Calculated properties

## In3Sn (P63/mmc)
MACE-MPA-0 (machine-learned potential) results
atomic volume: 27.5 Å3/atom